Relaxed structures from a DFT study of interstitial H in amorphous In-Sc oxide (In:Sc = 5:1)

They can include metastable forms and reference structures, such as a clean host or a free molecule. Learned potentials proposed many of the starting structures, and made any amorphous part.

A periodic cell (HIn50O90Sc10, charge +1), relaxed in r2SCAN:
151
Lattice="12.5584 0 0 0 12.5584 0 0 0 12.5584" pbc="T T T"
O 0.755 4.355 0
In 7.919 10.897 0.038
O 1.563 12.178 0.115
O 4.674 2.356 0.182
O 6.803 5.215 0.308
In 10.918 12.085 0.47
O 6.109 11.75 0.869
In 6.85 7.343 1
O 2.589 7.415 1.313
O 7.681 9.226 1.368
O 12.211 10.832 1.429
O 10.967 4.845 1.497
O 10.438 8.408 1.489
Sc 12.469 8.867 1.49
O 3.671 10.613 1.588
O 2.39 1.515 1.823
O 8.392 2.591 1.767
O 9.266 11.729 1.823
In 3.874 5.736 1.921
In 0.568 5.047 1.951
In 1.675 11.496 2.083
In 7.226 4.232 2.182
In 7.705 0.603 2.253
O 11.245 1.217 2.269
In 4.25 2.366 2.369
In 10.336 3.08 2.439
O 5.24 7.327 2.394
In 10.285 6.584 2.451
O 5.196 4.222 2.614
O 8.177 6.114 2.598
O 12.477 6.983 2.606
In 3.429 8.786 2.657
O 5.738 1.015 2.882
O 2.382 4.648 2.877
In 0.659 1.622 2.993
O 1.399 9.468 3.081
In 8.501 9.788 3.137
In 4.999 11.585 3.075
O 12.465 3.586 3.451
O 7.114 11.336 3.579
O 0.225 12.159 3.729
In 10.598 12.3 3.77
O 2.913 11.921 3.917
O 4.76 9.715 4.08
O 8.77 0.903 4.201
O 10.156 10.299 4.212
O 9.842 3.953 4.26
O 3.096 7.398 4.32
In 1.008 7.577 4.324
Sc 5.764 7.944 4.287
O 3.9 2.543 4.464
O 7.275 3.88 4.501
O 7.706 8.271 4.518
O 10.203 6.499 4.618
Sc 1.883 3.936 4.796
In 8.035 5.944 4.819
O 1.475 1.896 4.881
O 5.726 6.005 4.996
In 1.408 10.856 5.023
In 5.275 3.927 5.143
O 0.592 5.77 5.227
H 10.266 7.315 5.15
Sc 11.421 4.568 5.339
In 7.197 12.283 5.434
In 8.69 2.663 5.525
In 3.264 0.858 5.591
O 0.213 9.143 5.587
O 5.047 12.235 5.6
O 10.949 12.315 6.008
O 3.316 4.551 6.054
In 3.935 6.665 6.133
In 10.833 10.136 6.169
O 5.428 8.306 6.332
In 4.728 10.275 6.33
In 12.537 1.537 6.365
O 0.455 3.61 6.392
O 1.406 12.39 6.494
O 10.556 2.489 6.604
O 7.152 10.62 6.687
O 7.942 1.082 6.832
O 7.974 6.532 6.845
O 9.736 8.532 6.826
Sc 7.637 8.587 6.766
O 2.649 9.885 6.992
O 10.96 5.35 7.164
O 5.698 3.362 7.325
O 2.194 7.092 7.305
O 8.24 3.797 7.517
In 0.625 5.449 7.463
Sc 0.939 8.73 7.534
O 3.48 1.584 7.647
In 9.908 0.616 7.72
O 4.718 5.725 7.885
Sc 3.76 3.601 8.006
In 6.774 5.302 8.009
O 11.938 10.257 7.967
Sc 10.196 7.096 8.231
O 12.07 0.968 8.382
O 12.306 7.177 8.381
O 4.903 10.839 8.444
In 0.739 11.791 8.382
In 7.141 2.214 8.523
In 10.155 3.848 8.477
O 2.014 4.64 8.787
O 7.42 8.784 8.754
O 9.203 11.482 8.769
In 7.081 10.973 8.879
In 4.179 0.222 9.056
In 3.205 6.438 9.064
Sc 3.329 9.757 9.2
O 9.265 1.963 9.28
O 6.301 0.481 9.374
O 9.404 5.666 9.416
O 1.382 9.167 9.45
O 2.418 11.677 9.533
O 4.32 8.04 9.728
Sc 10.645 10.526 9.732
O 10.584 8.531 9.89
O 11.699 3.602 9.96
O 4.046 3.714 10.038
O 6.475 5.807 10.077
In 12.304 1.594 10.395
In 0.108 7.649 10.45
In 6.397 8.089 10.388
O 12.217 11.709 10.391
O 1.929 6.545 10.748
O 6.923 2.833 10.755
O 1.679 2.174 10.882
O 6.635 10.356 10.945
In 2.165 4.277 10.992
In 8.252 5.464 11.143
O 4.293 12.555 11.244
In 1.279 10.671 11.3
In 9.012 2.074 11.376
O 3.168 9.711 11.372
In 5.409 4.234 11.516
In 6.061 1.005 11.676
In 11.385 4.629 11.794
O 11.326 6.67 11.756
O 8.127 7.481 11.766
O 9.858 10.537 11.758
O 10.914 1.269 11.915
O 9.43 3.992 11.933
In 3.365 7.594 11.936
In 10.018 8.352 11.964
O 0.296 8.975 12.097
O 7.991 0.541 12.292
In 2.835 1.2 12.273
O 5.366 8.253 12.281
In 4.83 10.549 12.284
O 3.812 5.371 12.351

A periodic cell (HIn50O90Sc10, charge +1), relaxed in HSE06:
151
Lattice="12.5584 0 0 0 12.5584 0 0 0 12.5584" pbc="T T T"
In 7.909 10.892 0.061
O 1.605 12.167 0.114
O 4.663 2.357 0.166
O 6.813 5.227 0.296
In 10.899 12.052 0.477
O 6.107 11.626 0.935
In 6.855 7.356 0.99
O 2.628 7.42 1.304
O 10.491 8.355 1.436
O 7.762 9.193 1.384
O 12.225 10.823 1.391
O 10.97 4.837 1.507
Sc 12.484 8.855 1.473
O 3.643 10.601 1.574
O 2.381 1.555 1.822
O 8.392 2.609 1.804
O 9.248 11.761 1.816
In 0.582 5.048 1.949
In 3.896 5.737 1.911
In 1.672 11.481 2.071
In 7.227 4.248 2.166
In 7.709 0.625 2.277
O 11.245 1.237 2.316
In 4.258 2.357 2.361
In 10.292 6.578 2.443
O 5.256 7.322 2.388
In 10.338 3.084 2.454
O 5.206 4.205 2.585
O 8.192 6.1 2.603
O 12.492 6.977 2.61
In 3.419 8.791 2.651
O 5.722 0.984 2.837
O 2.394 4.701 2.891
In 0.666 1.622 3.011
In 5.016 11.553 3.008
O 1.388 9.461 3.06
In 8.454 9.803 3.184
O 12.514 3.605 3.449
O 7.109 11.354 3.614
O 0.215 12.158 3.701
In 10.581 12.317 3.8
O 2.908 11.914 3.914
O 4.767 9.723 4.048
O 8.757 0.904 4.218
O 10.132 10.315 4.219
O 9.888 3.897 4.291
O 3.096 7.444 4.342
In 1.015 7.589 4.318
Sc 5.729 7.947 4.288
O 3.932 2.53 4.458
O 7.286 3.9 4.525
O 7.673 8.269 4.523
O 10.18 6.481 4.605
Sc 1.872 3.947 4.785
In 7.997 5.962 4.807
O 1.476 1.899 4.899
O 5.688 6.003 4.974
In 1.376 10.893 4.997
In 5.278 3.926 5.147
H 10.243 7.289 5.142
O 0.593 5.797 5.236
Sc 11.431 4.597 5.34
In 8.7 2.663 5.538
In 7.166 12.281 5.466
In 3.268 0.861 5.585
O 0.24 9.168 5.583
O 5.029 12.228 5.662
O 3.311 4.541 6.046
O 10.943 12.299 6.018
In 3.924 6.653 6.131
In 10.831 10.123 6.172
O 5.41 8.315 6.321
In 4.71 10.27 6.342
In 12.548 1.558 6.402
O 0.442 3.626 6.376
O 1.397 12.386 6.495
O 10.549 2.456 6.655
O 7.163 10.617 6.702
O 7.939 1.087 6.828
O 7.917 6.53 6.821
O 9.734 8.52 6.832
Sc 7.623 8.581 6.774
O 2.669 9.873 7.046
O 10.974 5.345 7.175
O 5.696 3.37 7.327
O 2.199 7.089 7.308
O 8.237 3.797 7.532
In 0.633 5.46 7.459
Sc 0.959 8.738 7.537
In 9.904 0.611 7.726
O 3.483 1.589 7.651
O 4.709 5.722 7.878
Sc 3.758 3.609 8.003
In 6.764 5.295 8.004
O 11.944 10.254 7.961
Sc 10.231 7.103 8.249
O 12.087 0.956 8.401
O 12.322 7.182 8.386
In 0.743 11.78 8.382
In 7.144 2.216 8.511
In 10.148 3.847 8.484
O 4.914 10.833 8.456
O 2.007 4.642 8.778
O 7.401 8.787 8.756
O 9.208 11.486 8.779
In 7.086 10.966 8.889
In 4.179 0.205 9.032
In 3.206 6.436 9.059
Sc 3.334 9.754 9.2
O 9.246 1.954 9.289
O 6.289 0.496 9.353
O 9.412 5.674 9.404
O 1.392 9.159 9.451
O 2.423 11.673 9.521
O 4.319 8.028 9.732
Sc 10.652 10.531 9.738
O 10.594 8.546 9.89
O 11.666 3.575 9.98
O 4.03 3.754 10.041
O 6.489 5.807 10.062
In 12.296 1.589 10.409
In 6.394 8.087 10.383
O 12.234 11.683 10.39
In 0.133 7.649 10.452
O 6.908 2.855 10.73
O 1.952 6.543 10.744
O 1.653 2.189 10.924
In 2.161 4.286 10.993
O 6.646 10.371 10.952
In 8.26 5.464 11.126
O 4.302 0.011 11.239
In 1.293 10.666 11.303
In 9.004 2.056 11.376
O 3.183 9.713 11.364
In 5.408 4.262 11.502
In 6.041 1.059 11.608
O 11.318 6.659 11.694
In 11.376 4.631 11.794
O 8.13 7.473 11.754
O 9.841 10.531 11.763
O 10.888 1.215 11.902
O 9.424 3.981 11.909
In 3.382 7.599 11.93
In 10.014 8.339 11.943
O 0.344 8.956 12.095
O 7.915 0.567 12.307
In 2.836 1.207 12.277
O 5.382 8.252 12.267
In 4.828 10.561 12.267
O 3.828 5.381 12.356
O 0.749 4.4 12.548

A periodic cell (HIn50O90Sc10, charge -1), relaxed in r2SCAN:
151
Lattice="12.5584 0 0 0 12.5584 0 0 0 12.5584" pbc="T T T"
In 7.919 10.94 0.071
O 1.568 12.202 0.074
O 4.606 2.421 0.164
O 6.81 5.26 0.289
In 10.922 12.157 0.54
O 6.078 11.68 0.918
In 6.88 7.384 1.02
O 2.61 7.422 1.31
O 12.262 10.835 1.347
O 7.746 9.241 1.394
O 10.508 8.393 1.471
Sc 12.507 8.881 1.485
O 10.968 4.867 1.554
O 3.621 10.61 1.574
O 2.342 1.503 1.847
O 9.196 11.77 1.796
O 8.505 2.646 1.878
In 0.669 5.13 1.922
In 3.954 5.768 1.891
O 11.276 1.228 2.004
In 1.667 11.572 2.066
In 7.281 4.262 2.158
In 7.687 0.673 2.269
In 4.191 2.431 2.369
O 5.252 7.379 2.402
O 5.258 4.236 2.577
O 8.13 6.163 2.597
In 10.336 6.612 2.564
O 0.005 7.013 2.6
In 10.437 3.107 2.654
In 3.406 8.8 2.683
O 5.685 1.043 2.797
O 2.509 4.619 2.82
In 0.55 1.667 3.043
In 5.005 11.587 3.012
O 1.396 9.491 3.107
In 8.536 9.893 3.154
O 0.06 3.765 3.402
O 7.086 11.384 3.603
O 0.219 12.155 3.696
O 2.945 11.92 3.919
In 10.6 12.557 3.922
O 4.769 9.73 4.076
O 10.153 10.503 4.227
O 8.634 0.969 4.251
H 10.143 7.03 4.299
O 3.061 7.403 4.321
Sc 5.826 7.977 4.283
O 9.774 4.379 4.357
In 0.975 7.552 4.379
O 11.27 1.991 4.487
O 3.956 2.578 4.474
O 7.292 3.859 4.523
O 7.738 8.363 4.537
O 1.562 1.906 4.84
Sc 1.948 3.917 4.755
In 8.134 5.936 4.795
O 5.774 6.036 4.999
In 1.393 10.855 4.964
In 5.316 3.956 5.155
O 0.559 5.712 5.237
Sc 11.513 4.227 5.397
In 7.176 12.348 5.462
In 3.263 0.872 5.571
In 8.732 2.723 5.572
O 0.201 9.151 5.59
O 5.041 12.281 5.667
O 3.338 4.595 6.037
In 3.948 6.699 6.106
In 12.47 1.476 6.247
In 10.827 10.163 6.161
O 10.877 12.311 6.162
O 5.436 8.336 6.317
In 4.732 10.304 6.325
O 0.566 3.512 6.451
O 1.366 12.371 6.453
O 7.145 10.672 6.701
O 10.473 2.631 6.821
O 8.047 6.576 6.799
Sc 7.65 8.647 6.76
O 7.933 1.141 6.88
O 9.692 8.675 6.957
O 2.673 9.883 7.014
O 10.971 5.359 7.087
O 5.657 3.389 7.32
O 2.185 7.111 7.263
In 0.609 5.46 7.413
Sc 0.937 8.759 7.536
O 3.45 1.601 7.647
O 8.175 3.884 7.588
In 9.879 0.679 7.819
O 4.721 5.788 7.872
Sc 3.727 3.619 7.974
In 6.768 5.399 7.984
O 11.951 10.252 7.967
Sc 10.21 7.114 8.15
O 12.068 1.014 8.368
O 12.304 7.193 8.355
In 0.709 11.828 8.365
In 7.102 2.28 8.539
In 10.124 3.927 8.527
O 4.905 10.866 8.454
O 7.35 8.811 8.745
O 1.998 4.682 8.758
In 7.067 11.009 8.895
O 9.164 11.536 8.854
In 4.154 0.243 9.05
In 3.178 6.477 9.034
Sc 3.318 9.782 9.182
O 9.2 2.032 9.336
O 6.265 0.535 9.389
O 9.395 5.759 9.395
O 1.398 9.145 9.45
O 2.404 11.688 9.502
O 4.301 8.056 9.741
Sc 10.633 10.542 9.744
O 10.603 8.553 9.91
O 11.679 3.674 10.011
O 4.03 3.771 10.01
O 6.477 5.862 10.066
In 12.282 1.657 10.361
In 0.079 7.641 10.434
In 6.382 8.132 10.406
O 12.228 11.688 10.352
O 1.918 6.556 10.734
O 6.878 2.886 10.766
O 1.663 2.211 10.86
In 2.144 4.311 10.955
O 6.637 10.404 10.962
In 8.262 5.534 11.131
O 4.262 0.031 11.252
In 1.257 10.671 11.298
In 8.976 2.104 11.42
O 3.164 9.741 11.356
In 5.401 4.306 11.484
In 5.998 1.082 11.655
O 11.296 6.667 11.736
O 10.844 1.204 11.772
O 8.125 7.539 11.762
O 9.853 10.569 11.774
O 9.389 4.036 11.927
In 11.361 4.635 11.895
In 3.348 7.631 11.921
In 10.029 8.386 11.985
O 0.358 8.932 12.091
In 2.794 1.25 12.286
O 3.824 5.43 12.325
O 5.365 8.28 12.294
In 4.81 10.572 12.28
O 7.881 0.638 12.382
O 0.776 4.387 12.554

A periodic cell (HIn50O90Sc10, charge -1), relaxed in HSE06:
151
Lattice="12.5584 0 0 0 12.5584 0 0 0 12.5584" pbc="T T T"
O 4.6 2.412 0.149
In 7.92 10.929 0.082
O 1.622 12.187 0.072
O 6.82 5.271 0.273
In 10.906 12.166 0.576
In 6.88 7.397 1.011
O 6.093 11.581 0.951
O 2.653 7.437 1.301
O 12.27 10.846 1.317
O 10.549 8.357 1.423
O 7.81 9.214 1.408
Sc 12.515 8.89 1.472
O 10.957 4.87 1.56
O 3.615 10.605 1.572
O 2.336 1.533 1.844
O 9.168 11.786 1.781
O 8.498 2.662 1.921
In 0.657 5.126 1.929
In 3.956 5.767 1.889
O 11.265 1.246 2.028
In 7.268 4.271 2.131
In 1.676 11.564 2.054
In 7.694 0.688 2.287
In 4.208 2.405 2.361
O 5.265 7.368 2.395
O 5.252 4.215 2.524
In 10.336 6.621 2.546
O 8.13 6.141 2.61
O 0.023 7.02 2.592
In 10.438 3.115 2.674
In 3.395 8.806 2.685
O 5.68 1.004 2.751
O 2.49 4.684 2.852
In 5.02 11.556 2.978
In 0.552 1.663 3.059
O 1.387 9.504 3.085
In 8.502 9.908 3.188
O 0.051 3.754 3.397
O 7.083 11.398 3.631
O 0.214 12.158 3.67
O 2.943 11.912 3.921
In 10.6 0.011 3.973
O 4.775 9.725 4.054
O 10.135 10.518 4.242
O 8.635 0.968 4.268
H 10.162 7.013 4.277
O 3.039 7.447 4.343
Sc 5.812 7.971 4.279
O 9.769 4.345 4.386
In 0.963 7.55 4.376
O 11.303 1.971 4.519
O 3.994 2.559 4.461
O 7.719 8.366 4.534
O 7.273 3.862 4.554
O 1.579 1.917 4.846
Sc 1.927 3.933 4.755
In 8.103 5.907 4.781
In 1.367 10.878 4.934
O 5.718 6.028 4.964
In 5.302 3.952 5.18
O 0.544 5.716 5.244
Sc 11.499 4.229 5.429
In 7.161 12.339 5.488
In 3.274 0.873 5.561
In 8.716 2.721 5.582
O 0.224 9.164 5.586
O 5.033 12.266 5.709
O 3.325 4.579 6.037
In 3.935 6.69 6.098
In 10.82 10.148 6.173
O 10.871 12.294 6.186
In 12.488 1.484 6.265
O 5.428 8.336 6.302
In 4.723 10.291 6.334
O 0.555 3.518 6.449
O 1.355 12.362 6.445
O 7.164 10.662 6.711
O 10.452 2.634 6.831
O 7.976 6.56 6.755
Sc 7.646 8.629 6.755
O 7.928 1.143 6.878
O 9.697 8.643 6.954
O 10.988 5.357 7.117
O 2.698 9.867 7.058
O 5.647 3.395 7.333
O 2.185 7.105 7.262
In 0.615 5.468 7.415
Sc 0.96 8.769 7.539
O 3.457 1.602 7.647
O 8.161 3.886 7.613
In 9.876 0.682 7.821
O 4.709 5.787 7.861
Sc 3.718 3.624 7.981
In 6.752 5.393 7.984
O 11.964 10.248 7.961
Sc 10.255 7.135 8.194
O 12.077 1.012 8.376
O 12.327 7.2 8.368
In 0.711 11.825 8.362
In 7.1 2.281 8.534
In 10.109 3.931 8.534
O 4.921 10.858 8.46
O 7.344 8.806 8.74
O 1.991 4.688 8.759
In 7.08 10.995 8.898
O 9.176 11.539 8.859
In 4.164 0.226 9.026
In 3.178 6.48 9.027
Sc 3.328 9.782 9.185
O 9.188 2.024 9.337
O 6.26 0.544 9.369
O 9.396 5.77 9.387
O 1.414 9.14 9.452
O 2.412 11.687 9.482
O 4.303 8.047 9.742
Sc 10.642 10.558 9.763
O 10.619 8.573 9.907
O 11.641 3.655 10.029
O 4.012 3.801 10.018
O 6.484 5.865 10.055
O 12.252 11.675 10.344
In 12.273 1.662 10.366
In 0.111 7.652 10.443
In 6.384 8.132 10.397
O 6.862 2.907 10.742
O 1.944 6.561 10.733
O 1.632 2.233 10.907
In 2.142 4.327 10.966
O 6.651 10.409 10.96
In 8.262 5.534 11.115
O 4.276 0.042 11.241
In 1.274 10.673 11.297
In 8.977 2.09 11.413
O 3.183 9.746 11.35
In 5.398 4.326 11.475
In 5.989 1.122 11.601
O 11.292 6.665 11.68
O 10.832 1.169 11.764
O 8.131 7.53 11.755
O 9.845 10.562 11.776
O 9.383 4.027 11.903
In 11.348 4.648 11.892
In 3.371 7.636 11.918
In 10.026 8.379 11.964
O 0.396 8.932 12.092
In 2.801 1.256 12.283
O 3.835 5.434 12.334
O 5.384 8.279 12.277
In 4.813 10.584 12.266
O 7.834 0.664 12.381
O 0.761 4.44 12.549

A periodic cell (HIn50O90Sc10, charge +1), relaxed in r2SCAN:
151
Lattice="12.5584 0 0 0 12.5584 0 0 0 12.5584" pbc="T T T"
In 7.915 10.892 0.055
O 1.543 12.189 0.111
O 4.66 2.363 0.185
O 6.787 5.202 0.315
In 10.92 12.077 0.486
O 6.094 11.727 0.873
In 6.868 7.336 1.016
O 2.589 7.426 1.306
O 7.692 9.223 1.382
O 12.215 10.827 1.436
O 10.966 4.888 1.492
O 10.454 8.396 1.485
Sc 12.47 8.86 1.474
O 3.654 10.625 1.577
O 2.393 1.509 1.834
O 8.397 2.599 1.779
O 9.264 11.737 1.835
In 0.588 5.077 1.919
In 3.888 5.742 1.923
In 1.664 11.514 2.082
In 7.247 4.249 2.208
In 7.71 0.617 2.266
O 11.253 1.221 2.262
In 4.247 2.379 2.377
In 10.365 3.098 2.395
O 5.233 7.341 2.39
In 10.295 6.608 2.533
O 5.213 4.228 2.642
O 8.144 6.153 2.578
O 12.514 7.002 2.593
In 3.423 8.8 2.643
O 5.737 1.019 2.862
O 2.4 4.668 2.873
In 0.662 1.644 3.009
O 1.405 9.486 3.085
In 4.996 11.591 3.053
In 8.48 9.792 3.162
O 12.512 3.627 3.397
O 7.095 11.335 3.585
O 0.226 12.174 3.727
In 10.587 12.329 3.765
O 2.924 11.945 3.918
O 4.748 9.728 4.084
O 8.741 0.883 4.227
O 10.138 10.326 4.218
O 9.936 3.769 4.289
O 3.112 7.427 4.328
In 1.012 7.616 4.309
Sc 5.725 7.934 4.282
O 3.93 2.539 4.47
O 7.328 3.94 4.534
O 10.189 6.471 4.618
O 7.663 8.291 4.554
Sc 1.835 3.974 4.788
In 8.098 6.009 4.836
O 1.467 1.927 4.905
O 5.724 6.024 5.032
In 1.425 10.886 5.019
In 5.295 3.942 5.127
O 0.618 5.825 5.232
Sc 11.354 4.762 5.271
In 7.186 12.284 5.444
In 3.259 0.883 5.6
In 8.698 2.65 5.556
O 0.226 9.178 5.585
O 5.041 12.248 5.63
H 9.931 7.862 5.862
O 3.298 4.544 6.048
O 10.955 12.347 6
In 3.903 6.648 6.132
In 10.899 10.198 6.127
O 0.374 3.659 6.348
In 4.679 10.296 6.315
In 12.509 1.586 6.387
O 5.407 8.328 6.354
O 1.394 12.407 6.497
O 9.793 8.456 6.648
O 10.504 2.427 6.733
O 7.182 10.623 6.703
Sc 7.48 8.581 6.779
O 7.918 1.076 6.855
O 7.994 6.567 6.907
O 2.632 9.891 6.988
O 10.919 5.352 7.186
O 5.691 3.361 7.318
O 2.191 7.096 7.329
In 0.599 5.444 7.464
Sc 0.928 8.716 7.529
O 8.229 3.802 7.564
O 3.473 1.586 7.664
In 9.893 0.596 7.752
O 4.713 5.729 7.873
Sc 3.752 3.602 7.988
In 6.759 5.292 8.002
O 11.902 10.244 7.962
Sc 10.161 7.02 8.298
O 12.083 0.959 8.399
O 12.28 7.169 8.384
O 4.899 10.828 8.439
In 0.732 11.78 8.374
In 7.129 2.212 8.541
In 10.163 3.799 8.488
O 1.994 4.631 8.773
O 7.453 8.783 8.761
O 9.204 11.451 8.771
In 7.076 10.98 8.889
In 4.17 0.212 9.062
In 3.214 6.416 9.074
Sc 3.328 9.741 9.194
O 9.236 1.934 9.322
O 6.289 0.475 9.391
O 1.37 9.17 9.435
O 9.451 5.622 9.486
O 2.415 11.66 9.527
O 4.332 8.031 9.729
Sc 10.638 10.515 9.762
O 10.54 8.516 9.867
O 11.699 3.583 9.977
O 4.035 3.766 10.027
O 6.484 5.811 10.071
In 12.307 1.576 10.411
In 0.118 7.65 10.441
In 6.412 8.082 10.398
O 12.217 11.695 10.386
O 1.934 6.543 10.745
O 6.905 2.832 10.772
O 1.688 2.162 10.873
O 6.64 10.349 10.946
In 2.142 4.268 10.973
In 8.229 5.431 11.174
In 1.284 10.676 11.297
O 4.282 12.552 11.253
In 9.005 2.062 11.405
O 3.164 9.699 11.363
In 5.391 4.227 11.529
In 6.048 1.002 11.69
O 11.345 6.677 11.738
In 11.369 4.639 11.793
O 8.13 7.464 11.77
O 9.853 10.526 11.771
O 10.909 1.25 11.922
In 3.38 7.583 11.935
O 9.426 3.976 11.969
In 10.019 8.333 11.972
O 0.276 8.989 12.075
O 7.973 0.538 12.322
In 2.829 1.202 12.285
O 5.377 8.252 12.288
In 4.825 10.539 12.277
O 3.809 5.377 12.363
O 0.748 4.351 12.54

A periodic cell (HIn50O90Sc10, charge +1), relaxed in HSE06:
151
Lattice="12.5584 0 0 0 12.5584 0 0 0 12.5584" pbc="T T T"
In 7.909 10.884 0.076
O 1.586 12.174 0.113
O 4.65 2.362 0.165
O 6.794 5.209 0.3
In 10.904 12.052 0.499
O 6.097 11.599 0.928
In 6.876 7.348 1.012
O 2.625 7.43 1.296
O 10.505 8.345 1.432
O 7.773 9.194 1.4
O 12.227 10.821 1.405
O 10.964 4.878 1.501
Sc 12.484 8.852 1.46
O 3.629 10.613 1.565
O 2.392 1.544 1.833
O 8.411 2.624 1.826
O 9.25 11.77 1.832
In 0.6 5.079 1.914
In 3.905 5.741 1.918
In 1.663 11.497 2.076
In 7.246 4.265 2.189
In 7.723 0.644 2.288
O 11.257 1.237 2.306
In 4.262 2.364 2.37
In 10.378 3.105 2.433
O 5.244 7.337 2.385
In 10.298 6.605 2.519
O 5.221 4.209 2.611
O 8.148 6.147 2.57
O 12.528 6.998 2.594
In 3.414 8.805 2.636
O 5.73 0.981 2.797
O 2.404 4.725 2.895
In 0.676 1.64 3.025
In 5.016 11.558 2.989
O 1.396 9.479 3.063
In 8.433 9.805 3.211
O 12.549 3.632 3.377
O 7.09 11.354 3.62
O 0.223 12.172 3.706
In 10.574 12.345 3.791
O 2.923 11.936 3.92
O 4.753 9.732 4.054
O 8.731 0.886 4.245
O 10.114 10.343 4.228
O 9.984 3.731 4.337
O 3.107 7.469 4.349
In 1.016 7.628 4.301
Sc 5.688 7.931 4.284
O 3.998 2.502 4.465
O 7.34 3.961 4.551
O 10.165 6.462 4.595
O 7.629 8.288 4.557
Sc 1.8 4 4.782
In 8.075 6.025 4.818
O 1.474 1.941 4.921
O 5.675 6.018 5.005
In 1.403 10.92 5.004
In 5.301 3.939 5.131
O 0.608 5.851 5.242
Sc 11.342 4.808 5.288
In 7.159 12.281 5.476
In 3.267 0.889 5.598
In 8.704 2.653 5.571
O 0.247 9.2 5.579
O 5.026 12.239 5.693
H 9.922 7.849 5.882
O 3.287 4.522 6.036
O 10.952 12.336 6.009
In 3.884 6.626 6.124
In 10.901 10.19 6.126
O 0.349 3.679 6.335
O 5.388 8.338 6.342
In 4.651 10.288 6.316
In 12.516 1.609 6.418
O 1.387 12.412 6.497
O 9.799 8.443 6.662
O 7.207 10.62 6.718
O 10.499 2.406 6.777
Sc 7.453 8.576 6.783
O 7.917 1.083 6.851
O 7.929 6.565 6.869
O 2.639 9.885 7.022
O 10.925 5.36 7.204
O 5.689 3.368 7.322
O 2.193 7.091 7.332
In 0.602 5.451 7.466
Sc 0.944 8.723 7.531
O 8.224 3.802 7.575
O 3.48 1.589 7.671
In 9.887 0.592 7.76
O 4.703 5.722 7.859
Sc 3.751 3.607 7.983
In 6.751 5.288 7.997
O 11.91 10.244 7.954
Sc 10.202 7.034 8.332
O 12.101 0.953 8.415
O 12.298 7.172 8.399
O 4.907 10.815 8.444
In 0.737 11.775 8.372
In 7.13 2.214 8.531
In 10.149 3.801 8.499
O 1.985 4.63 8.764
O 7.428 8.78 8.761
O 9.211 11.46 8.787
In 7.081 10.97 8.895
In 4.174 0.191 9.036
In 3.219 6.41 9.067
Sc 3.333 9.734 9.197
O 9.216 1.928 9.331
O 6.28 0.483 9.368
O 1.383 9.158 9.433
O 9.443 5.631 9.473
O 2.421 11.653 9.513
O 4.33 8.015 9.734
Sc 10.646 10.524 9.77
O 10.543 8.535 9.866
O 11.666 3.561 9.996
O 4.016 3.812 10.028
O 6.493 5.811 10.055
In 12.297 1.575 10.42
In 0.154 7.648 10.45
In 6.41 8.077 10.394
O 12.237 11.672 10.381
O 6.884 2.849 10.746
O 1.962 6.538 10.741
O 1.659 2.177 10.92
O 6.654 10.361 10.949
In 2.135 4.275 10.971
O 4.292 0.003 11.246
In 8.228 5.431 11.158
In 1.301 10.673 11.299
In 8.998 2.043 11.406
O 3.181 9.698 11.353
In 5.386 4.246 11.52
In 6.031 1.047 11.626
O 11.335 6.667 11.671
In 11.356 4.641 11.797
O 8.132 7.455 11.762
O 9.841 10.523 11.777
O 10.886 1.198 11.907
O 9.416 3.965 11.939
In 3.402 7.581 11.93
In 10.015 8.321 11.951
O 0.322 8.975 12.074
O 7.901 0.566 12.343
In 2.832 1.204 12.288
O 5.395 8.249 12.276
In 4.826 10.543 12.258
O 3.825 5.384 12.373
O 0.739 4.401 12.527
